Calculated properties

formula	space group	system	theory	remark	isotropic hf interaction constant a of ⁶⁹Ga [MHz]	⁶⁹Ga anisotropic hyperfine parameter b (A∥ = a + 2b) [MHz]
wurtzite gallium nitride	P6$_{3}$mc	calcium–iron defect pair (Ca$_{Ga}$–Fe$_{Ga}$), charge +1, spin 5/2, about Cs symmetry, nucleus: Ga with 4 N at 1.92 to 1.97 Å, 6.24 Å from the atom with the most spin, mean of 2 alike	HSE	the ground state is unsure; the isotropic part lacks core polarization	-18.9	0.34
β-gallium(III) oxide	C2/m	lithium–silicon defect pair (Li$_{Ga}$–Si$_{Ga}$), charge +1, spin 1, on the Ga site with 4 O at a mean 1.84 Å and the Ga site with 4 O at a mean 1.84 Å, about C1 symmetry, nucleus: Ga with 6 O at 1.93 to 2.07 Å, 2.03 Å from the atom with the most spin	HSE	the isotropic part lacks core polarization	-31.4	-0.41